DFT results

When Hf₂VB₆ (R3̄m) is calculated with TPSS (remark: doubtful: it includes the strain energy of another functional's geometry), the mixing enthalpy with respect to P6/mmm HfB₂ and P6/mmm VB₂ is 68.09 meV per atom.